First-principles data

Task: estimate the PBEsol on r²SCAN geometries result for Na impurity in Re (#194) (remark: the same calculation in r2SCAN missed its lab check on differences between solutes).
Answer: equilibrium activation energy of diffusion by vacancies, from its most stable site 4.69 eV

Task: estimate the binary-encounter-Bethe (BEB) theory on G0W0 levels//ωB97X-D3(BJ) result for gaseous SiF2I2 (name: difluorodiiodosilane) (remark: not checked against measurements).
Answer: electron-impact ionization rate coefficient (Maxwellian electrons, kT = 2 eV) 4.6e-16 m³/s, electron-impact ionization rate coefficient (Maxwellian electrons, kT = 3 eV) 3.7e-15 m³/s, electron-impact ionization rate coefficient (Maxwellian electrons, kT = 5 eV) 2.3e-14 m³/s and electron-impact ionization rate coefficient (Maxwellian electrons, kT = 10 eV) 1.1e-13 m³/s

Task: estimate the r²SCAN+rVV10 result for the reaction Si-O + NH3 → Si-NH2 + H-O of one molecule with one Si-O bond in glassy HfSiO<sub>4</sub> (at one 1.59 Å bond picked as typical, with the attacked Si bonded to 4 O, and the leaving O to 1 Si and 1 Hf at an angle of 157° to the bond, at the transition state) (remark: a learned potential made the glass; the attacked bond doesn't fully break; a higher saddle may lie on the way).
Answer: imaginary wavenumber with the rest of the glass held still 433 cm-1, distance from the attacked Si to the leaving O 1.72 Å, distance from the attacked Si to the molecule's N 1.95 Å, distance from the molecule's N to the transferred H 1.51 Å and distance from the leaving O to the transferred H 1.09 Å

Task: estimate the r²SCAN+rVV10 with PBEsol's Born charges and ε∞ result for perovskite KNbO3 ((111) film at +2% biaxial strain, space group Cm, pseudocubic axes a ≤ b ≤ c, single domain at 0 K and fixed strain) (remark: this method missed its lab check; r2SCAN+rVV10 missed a lab check of how strain shifts anatase's soft mode).
Answer: polarization induced by 1 MV/cm (normal to the film, in the softer sense) 2.54 μC/cm² and energy density stored at 1 MV/cm (normal to the film, in the softer sense) 1.27 J/cm³

Task: estimate the HSE06-D3(BJ)//r²SCAN+rVV10 with a ωB97M-V cluster correction result for the etch step (*O)3SiF + HF(g) + HF(g) → (*O)2SiF2 + *OH + HF(g) (HF breaking the Si-O back bond, with a second HF as the proton's relay; once the site has reacted with 1 HF) on bare α-quartz SiO<sub>2</sub>(0001) closed by siloxane bridges (1.44 nm² cell) (remark: r2SCAN+rVV10 missed its lab check on barriers; a better way to the gas may need less).
Answer: overall barrier (largest rise from any state to a later one, desorption included) 0.90 eV

Q: What does r²SCAN + T-matrix and Boltzmann transport give for K on Si's site in beta-Si3N4 (P63/m) (charge -3, K relaxed off the site, like an interstitial beside a vacancy, no free-carrier scattering, 1e20 defects/cm³) (remark: this method missed its lab check on dopants that give free carriers; the defect's scattering is probably a little low; this method makes the pure crystal's conductivity far too high; rough, as a distortion around the defect is nearly unstable)?
A: The mean phonon-defect scattering rate (2 THz) is 1.6 ns⁻¹, the mean phonon-defect scattering rate (3 THz) is 130 ns⁻¹, the mean phonon-defect scattering rate (4 THz) is 27 ns⁻¹, the mean phonon-defect scattering rate (6 THz) is 170 ns⁻¹, the mean phonon-defect scattering rate (8 THz) is 240 ns⁻¹ and the mean phonon-defect scattering rate (12 THz) is 210 ns⁻¹.

Q: What does LAK on r²SCAN geometries give for a Zn atom (bonded to 5 O; 2.85 Å from the defect) at an O vacancy holding two H (charge +2; as one H on metal and a hydroxyl; the missing O was bonded to 3 In and 1 Zn; nearest metals In at 2.1 Å, In at 2.1 Å, Zn at 2.5 Å, In at 2.6 Å and Zn at 3.2 Å) in non-crystalline In–Ga–Zn oxide with [In]:[Ga]:[Zn] = 2:1:3 (remark: such values missed their lab check; a learned potential made the glass)?
A: The quadrupole coupling C_Q of ⁶⁷Zn is -28.7 MHz.

Task: estimate the DFT-r2SCAN result for interstitial N paired with Ti substituting for Co in Co (#225) (108-site supercell, 3.08 Å apart, sharing 3 host neighbours, N beside 6 Co).
Answer: magnetic moment of Ti 0.72 μB and magnetic moment of N 0.02 μB

Q: What does DFT-HSE06 give for Re on Zr's site in HfZrO4 (Cmmm)?
A: The distance from the Re atom to its nearest neighbour, O (charge 0) is 2.04 Å, the displacement of the Re atom from the lattice site (charge 0) is 0.00 Å, the distance from the Re atom to its nearest neighbour, O (charge -1) is 2.06 Å, the displacement of the Re atom from the lattice site (charge -1) is 0.00 Å, the distance from the Re atom to its nearest neighbour, O (charge -2) is 2.07 Å and the displacement of the Re atom from the lattice site (charge -2) is 0.18 Å.

Task: estimate the rev-vdW-DF2 result for one H atom replacing an Si atom in the topmost plane of the tetragonal MoSi<sub>2</sub>(110) surface terminated by both Mo and Si (H sits at the side of the vacancy, whose formation is included).
Answer: height of H above the clean surface's top atoms 1.19 Å, displacement of H from the lattice site 2.32 Å, distance from H to the nearest Si 1.76 Å, distance from H to the nearest Mo 1.88 Å, Bader charge of H -0.50 e and largest displacement of a host atom 0.11 Å

Task: estimate the PBEsol ΔSCF on r²SCAN+rVV10 geometries result for an N atom (in H3N2; bonded to H and N, and to Ge of the surface) of the adsorbed product of the step N2H4 → NHNH2* + H* (N2H4 dissociates at a bond to H) on bare (100)-oriented germanium surface with asymmetric dimers in a primitive (2×2) pattern (coverage 0.78 per nm²) (remark: the product may have lower forms).
Answer: core-level N 1s binding energy (from the vacuum level of the adsorbate-free surface, calibrated to one measured line) 404.09 eV

Task: estimate the LAK on r²SCAN geometries result for an O atom (bonded to 2 Ga and 1 Zn; 3.86 Å from the defect) at an O vacancy holding one H (charge -1; as H on metal; the missing O was bonded to 3 Ga; nearest metals Ga at 1.8 Å, Ga at 1.8 Å, Ga at 1.9 Å, Zn at 3.6 Å and Ga at 3.6 Å) in amorphous gallium zinc oxide with an atomic Ga:Zn ratio of 5:1 (remark: such values missed their lab check; a learned potential made the glass; metals trap two of the electrons; the sign means little, as η is near 1).
Answer: quadrupole coupling C_Q of ¹⁷O -4.72 MHz

Task: estimate the harmonic transition-state theory on optB88-vdW//rev-vdW-DF2 result for the HfSi(210) surface reaction SiF<sub>2</sub>I* → SiFI* + F* (Si-terminated slab, cell edges b < c < a) (remark: the same calculation in rev-vdW-DF2 missed its lab check on barriers).
Answer: log10 of the forward rate constant in s⁻¹ (200 °C) 9.7, log10 of the forward rate constant in s⁻¹ (300 °C) 10.3, log10 of the forward rate constant in s⁻¹ (400 °C) 10.7 and log10 of the backward rate constant in s⁻¹ (300 °C, per site at unit coverages) 10.1

Task: estimate the PBEsol + non-self-consistent spin-orbit coupling on rescaled r²SCAN geometries result for a free-standing 3.96 nm thick (010) film of ZrSi2 (Cmcm) (26 atomic layers, both faces Si-terminated and cut 2.14 Å above the next Zr layer, 300 K, current along [001]) (remark: not checked against measurements).
Answer: ballistic conductance per width 19.3 G₀/nm, ballistic conductance per cross-sectional area 0.380 ×10¹⁵ S/m², ratio to the bulk's ballistic conductance per area 1.01 and ratio to the bulk's conductivity (at the same constant relaxation time) 0.890

Q: What does G0W0@ωB97X-D3(BJ)//ωB97X-D3(BJ) give for gaseous VOF3 (name: trifluorooxovanadium) (remark: not checked against measurements)?
A: The binding energy of occupied level 1 (counted from the highest, with levels of like energy grouped) is 14.3 eV, the binding energy of occupied level 2 (counted from the highest, with levels of like energy grouped) is 14.9 eV, the binding energy of occupied level 3 (counted from the highest, with levels of like energy grouped) is 15.6 eV, the binding energy of occupied level 4 (counted from the highest, with levels of like energy grouped) is 16.1 eV, the binding energy of occupied level 5 (counted from the highest, with levels of like energy grouped) is 16.6 eV and the binding energy of occupied level 6 (counted from the highest, with levels of like energy grouped) is 17.0 eV.

Q: What does harmonic transition-state theory on optB88-vdW//rev-vdW-DF2 give for the reaction Ir(MeCp)(chd)* → Ir(cyclo[CH2CHCHCHCHCH])(MeCp)* + H* on Ir(211) precovered with 7.7 NH per nm² (1.82 nm² cell, chd: 1,3-cyclohexadiene) (remark: the same calculation in rev-vdW-DF2 missed its lab check on clean surfaces' barriers; an adsorbate's ring lies on the surface, and has nearly left its metal; the barrier may be far too high, as the path may not begin at the reactant's lowest pose; the barrier may be too low, as DFT didn't follow the whole path; DFT didn't follow the whole path; may be too fast, as any rise to the separated fragments isn't counted)?
A: The log10 of the forward rate constant in s⁻¹ (200 °C) is -1.1, the log10 of the forward rate constant in s⁻¹ (300 °C) is 1.5 and the log10 of the forward rate constant in s⁻¹ (400 °C) is 3.4.

Q: What does transition-state theory on HSE06-D3(BJ)//r²SCAN+rVV10 give for the reaction AsH3(g) + Cl* → AsH2* + HCl(g) (exchange with a surface group; the molecule's H atom bonds to the surface group's Cl atom, and the rest of the molecule stays on the surface) at a surface Ga atom on (110)-oriented GaP surface, otherwise free of adsorbates (a neighbouring P bears H, 1.25 nm² cell) (remark: not checked against measurements; the barrier may be largely the molecule's release from another site; the products lie above the transition state)?
A: The log10 of the rate of crossing the barrier in s⁻¹ (from the gas at 1 Torr, per free site, 400 °C) is -0.1, the log10 of the rate of crossing the barrier in s⁻¹ (from the gas at 1 Torr, per free site, 550 °C) is 0.4, the log10 of the rate of crossing the barrier in s⁻¹ (from the gas at 1 Torr, per free site, 700 °C) is 0.8, the log10 of the rate constant of crossing the barrier in s⁻¹ (from the adsorbed state, 400 °C) is 2.4, the log10 of the rate constant of crossing the barrier in s⁻¹ (from the adsorbed state, 550 °C) is 4.4 and the log10 of the rate constant of crossing the barrier in s⁻¹ (from the adsorbed state, 700 °C) is 5.7.

Q: What does r²SCAN with semicore states give for an O atom (bonded to 1 Ga and 3 Zn at 1.85 to 2.23 Å) in amorphous gallium zinc oxide with an atomic Ga:Zn ratio of 1:2 (defect-free, quenched sample 4) (remark: such values missed their lab check; a learned potential made the glass)?
A: The quadrupole coupling C_Q of ¹⁷O is -1.95 MHz.

Task: estimate the rev-vdW-DF2 result for Mo(N(CH<sub>3</sub>)<sub>2</sub>)4 adsorbed on the Mo(321) surface carrying 13.2 preadsorbed O atoms per nm² (1.67 nm² cell) (remark: this method missed its lab check on clean surfaces; the layer has a lower arrangement that the search missed).
Answer: adsorption energy (negative if bound) -4.32 eV

Q: What does rev-vdW-DF2 give for SiH3 adsorbed on Si-terminated NiSi2(111) precovered with 5.2 CH3 per nm² (1.15 nm² cell)?
A: The net Bader charge on the adsorbate is 0.00 e, the work function change on adsorption is 0.03 eV and the highest harmonic wavenumber of the adsorbate is 2143 cm-1.

Task: estimate the r²SCAN on r²SCAN+rVV10 geometries result for a Cl atom (in a molecule with no bond to the surface; bonded to 3 F) of intact adsorbed ClF3 on OH- and H-passivated Si(100)-2×1 (one of each per dimer, OH lining one side of the row and H the other) (coverage 0.85 per nm²) (remark: the surface is metastable, as it has a lower form; at best metastable, as a reacted form is lower; less sure, as electrons probably drifted into a level that the hole pulls down; a charge-transfer final state, so the main line may lie higher).
Answer: Bader charge of Cl (with the core hole, counting its charge) 1.09 e and adsorbate's gain of Bader electrons with the core hole (which overstates the charge transfer) 0.76

Task: estimate the DFT-HSE06 result for vanadium replacing silicon neighboring a carbon self-interstitial in 4H-SiC (#186) (4H polytype, charge 0, spin 1/2, on the quasi-cubic site of Si, about Cs symmetry, nucleus: V with 5 C at 1.87 to 2.04 Å, part of the defect and with the most spin) (remark: not checked against measurements).
Answer: quadrupole coupling eQVzz/h of ⁵¹V 7.89 MHz and field-gradient asymmetry η 0.07

Q: What does HISS + one-dimensional multiphonon theory with HSE06 coupling give for the hydrogen-oxygen pair (H<sub>i</sub>–O<sub>i</sub>) in monoclinic HfO<sub>2</sub> (net spin 0 μB at charge +1 and 1 μB at charge 0, in a metastable form at charge 0) (remark: a lower electronic state was found; one charge is never the lowest (negative U); from an extrapolated curve; other routes probably dominate; such values missed their lab check badly, and real capture can be far faster)?
A: The direct multiphonon capture cross-section at 300 K (electron capture at charge +1) is 4.6e-15 cm².

Task: estimate the LAK on r²SCAN geometries result for a Ga atom (bonded to 5 O at 1.84 to 2.18 Å) in non-crystalline In–Ga–Zn oxide with [In]:[Ga]:[Zn] = 1:4:1 (defect-free, quenched sample 3) (remark: such values missed their lab check; a learned potential made the glass).
Answer: quadrupole coupling C_Q of ⁷¹Ga 16.9 MHz

Q: What does LAK on r²SCAN geometries give for an In atom (bonded to 6 O; to 5 O without the defect; 3.36 Å from the defect) at an O vacancy with one H 3.7 Å away (charge -1; as H on metal; the missing O was bonded to 1 In and 2 Zn; the metals nearest to the vacant site are Zn at 1.7 Å, In at 1.8 Å, Zn at 1.8 Å, Zn at 3.0 Å and In at 3.4 Å) in amorphous indium zinc oxide with an atomic In:Zn ratio of 2:1 (remark: such values missed their lab check, which had only other elements; a learned potential made the glass; it may ionize in a larger cell; metals trap two of the electrons, and in HSE06 such forms are almost never as stable as charge +1)?
A: The quadrupole coupling C_Q of ¹¹⁵In is -168 MHz.

Q: What does r²SCAN with semicore states give for an O atom (bonded to 1 In and 2 Ga at 1.88 to 2.23 Å) in amorphous indium gallium oxide with an atomic In:Ga ratio of 1:1 (defect-free, quenched sample 5) (remark: such values missed their lab check; a learned potential made the glass)?
A: The quadrupole coupling C_Q of ¹⁷O is 5.07 MHz.

Task: estimate the r²SCAN with half a core hole result for an O atom (neighbours In at 2.08 Å (which has 5 O), In at 2.15 Å (5 O), In at 2.24 Å (6 O)) in amorphous In-Ga oxide (In:Ga = 2:1) (defect-free, quenched sample 4, 1 eV broadening, energy scale calibrated to ZnO's measured peak) (remark: not checked against measurements; a learned potential made the glass).
Answer: peak cross-section of the O K-edge absorption (1st of 4 peaks) 0.91 Mb, peak cross-section of the O K-edge absorption (2nd of 4 peaks) 0.88 Mb, peak cross-section of the O K-edge absorption (3rd of 4 peaks) 0.90 Mb and peak cross-section of the O K-edge absorption (4th of 4 peaks) 0.84 Mb

Task: estimate the r²SCAN+rVV10 result for the band of the antisymmetric deformation of CH3 bonded to three Ru (the higher in wavenumber of 2 such; one mode per cell) at the reacting site after the step AlMe3 → AlMe2* + Me* on (2×2)-O/Ru(0001), 0.25 ML in hcp hollow sites (1.0 nm² cell) (remark: not checked against measurements; the product may have lower forms).
Answer: infrared intensity (per cell, field normal to the surface) 0.3 km/mol

Q: What does transition-state theory on r²SCAN+rVV10 give for one NO molecule in amorphous SiOCN with 11% H (modelled as Si40O40N18C10H14) (at one cell's bottleneck, in a ring of 8 Si, 2 C, 1 N and 5 O atoms, centred 1.96 Å from the nearest atom of the undisturbed glass, closest contact N to H 2.33 Å) (remark: not checked against measurements; the glass is a bond-switching model; the search can miss sites where the gas takes an electron or reacts; may hold only below about 10^5 Pa; uncertain by an order of magnitude or more; a real film may be far more permeable)?
A: The log10 of the permeability in mol/(m s Pa) (that cell's, dilute gas, 25 °C) is -28.9.

Q: What does LAK on r²SCAN geometries give for an O atom (bonded to 2 In and 2 Zn at 1.96 to 2.10 Å) in non-crystalline In–Ga–Zn oxide with [In]:[Ga]:[Zn] = 1:2:1 (defect-free, quenched sample 6) (remark: such values missed their lab check; a learned potential made the glass)?
A: The quadrupole coupling C_Q of ¹⁷O is -2.08 MHz.

Q: What does LC-ωPBE-D3(BJ)/SMD//B3LYP-D4 give for the aqueous cleavage of the Si-Si bond of SiH(SiH3)2-SiH3 (a cluster model of silicon) by F⁻ (1 further explicit water, etchant at 1 mol/L, associative path) (remark: this method missed its lab check; with so few waters the separated reactants lie too high, so the etchant seems too reactive)?
A: The Gibbs energy of the reactant complex relative to the separated reactants (25 °C) is 25.3 kJ/mol, the Gibbs energy of the first intermediate relative to the separated reactants (adduct, 25 °C) is 27.1 kJ/mol, the Gibbs energy of the second transition state relative to the separated reactants (Si-Si breaks, 25 °C) is 97.0 kJ/mol, the Gibbs energy of the second intermediate relative to the separated reactants (with the bond broken and a new group on the center, 25 °C) is 85.1 kJ/mol, the Gibbs energy of the third transition state relative to the separated reactants (Si-O forms and H transfer, 25 °C) is 91.4 kJ/mol and the Gibbs energy of the product complex relative to the separated reactants (25 °C) is -27.3 kJ/mol.

Task: estimate the HSE06 on r²SCAN+rVV10 geometries result for wz-Al<sub>0.67</sub>Sc<sub>0.33</sub>N:Mg,Si with 8.33% Mg and 8.33% Si as percentages of all cation sites (stress-free, one quasi-random Al24Sc16Si4Mg4N48 cell, lowest unconstrained path found for polarization reversal in 48 formula units).
Answer: calculated band gap (at the transition state) 3.84 eV